According to harmonic transition-state theory on rev-vdW-DF2, cyclo[C(CHCH₃)CHCHCHCH]_ad + O_ad → cyclo[C(CHCH₂)CHCHCHCH]_ad + OH_ad on the (100) surface of Rh (remark: this method missed its lab check on barriers; a lower path, on which other bonds change too, may exist) has a log10 of the forward rate constant in s⁻¹ at 200 °C, per site at unit coverages of 3.1, a log10 of the forward rate constant in s⁻¹ at 300 °C, per site at unit coverages of 4.7, a log10 of the forward rate constant in s⁻¹ at 400 °C, per site at unit coverages of 5.9 and a log10 of the reverse rate constant in s⁻¹ at 300 °C, per site at unit coverages of 2.0. According to harmonic transition-state theory on r²SCAN+rVV10//rev-vdW-DF2, the reaction hfac* → CF3C(O)CC(CF3)O* + H* on Ir(100) (hfac: hexafluoroacetylacetonate) (remark: the same calculation in rev-vdW-DF2 missed its lab check on barriers) has a base-10 logarithm of the forward reaction rate constant in s⁻¹ at 200 °C of 6.7, a base-10 logarithm of the forward reaction rate constant in s⁻¹ at 300 °C of 7.9, a base-10 logarithm of the forward reaction rate constant in s⁻¹ at 400 °C of 8.7 and a log10 of the reverse rate constant in s⁻¹ at 300 °C, per site at unit coverages of 3.1. At the harmonic transition-state theory on optB88-vdW//rev-vdW-DF2 level, CH₃CH(CH₃)OH* dissociating to CH₃CH(CH₂)OH* + H* on Ru(0001) at 1.9 chd/nm² (1.59 nm² cell, chd: 1,3-cyclohexadiene) (remark: the same calculation in rev-vdW-DF2 missed its lab check on clean surfaces' barriers; may be too fast, as any rise to the separated fragments isn't counted) shows a base-10 logarithm of the forward reaction rate constant in s⁻¹ at 200 °C of 4.1, a base-10 logarithm of the forward reaction rate constant in s⁻¹ at 300 °C of 5.5 and a base-10 logarithm of the forward reaction rate constant in s⁻¹ at 400 °C of 6.5. At the harmonic transition-state theory on optB88-vdW//rev-vdW-DF2 level, the reaction Ni(CH3C(CH2)CH3)Cl* → NiCl* + CH3C(CH2)CH3* on Al-terminated NiAl(100) (remark: the same calculation in rev-vdW-DF2 missed its lab check on barriers; a bond is so stretched that an adsorbate may be little more than its pieces; the barrier may be too low, as DFT didn't follow the whole path) shows a base-10 logarithm of the forward reaction rate constant in s⁻¹ at 200 °C of 6.7, a base-10 logarithm of the forward reaction rate constant in s⁻¹ at 300 °C of 7.9 and a base-10 logarithm of the forward reaction rate constant in s⁻¹ at 400 °C of 8.6. According to harmonic transition-state theory on optB88-vdW//rev-vdW-DF2, the decomposition of surface-bound MoO₂I₂ to surface-bound MoO₂I and I on Mo(321) with 10.8 coadsorbed O atoms per nm² (slab cell with a surface area of 1.11 nm²) (remark: the same calculation in rev-vdW-DF2 missed its lab check on clean surfaces' barriers; the layer rearranges into a higher form than its reference, and a lower one may exist; it may split as it lands; may be too fast, as any rise to the separated fragments isn't counted) has a base-10 logarithm of the forward reaction rate constant in s⁻¹ at 200 °C of 8.6, a base-10 logarithm of the forward reaction rate constant in s⁻¹ at 300 °C of 9.3 and a base-10 logarithm of the forward reaction rate constant in s⁻¹ at 400 °C of 9.8.